DFT results

compound; symmetry; case; theory; remark; result; expt.
trigonal C₂Si; P3m1; -1.2% biaxial strain parallel to (0001); Tersoff (force field); without LO-TO splitting; highest zone-center phonon 1356 cm-1; -
ZrTi3N4Cl4; Cmm2; -; DFT (r2SCAN); -; hole mass (harmonic mean over directions) 0.428 m_e; -
tetragonal Ba₂TiPbO₆; P4mm; -; DFT (r2SCAN); doubtful; hole mass (harmonic mean over directions) 1.181 m_e; -
monoclinic TaCr₃VN₅; Cm; +3.6% strain along [010], no Poisson relaxation; DFT (PBEsol); -; "density of states within about 0.2 eV of the Fermi level 0.746 states/eV per atom; energy relative to the unstrained cell 20.81 meV/atom; uniaxial stress, positive in tension 20.86 GPa"; -
vacancy-ordered double perovskite Cs₂SnCl₆; -; -2% biaxial strain parallel to (001); PBE+D3(BJ); -; calculated band gap 2.6 eV; unstrained Cs2SnCl6 (vacancy-ordered double perovskite, Fm-3m): band gap 3.9 eV
monoclinic Hf₅N₅O₂; C2/m; ε_[010] = -1%, uniaxial; SCAN; -; density of states within about 0.4 eV of the Fermi level 0.096 states/eV per atom; -
rhombohedral Li₂HfMoO₆; R3; -; GW (G0W0 from PBE); -; calculated band gap 3.9 eV; -
rhombohedral Sc₄In₃N₇; R-3m; -2% biaxial strain parallel to (0001); DFT (PBE); -; strain normal to the (0001) plane 0.987 %; -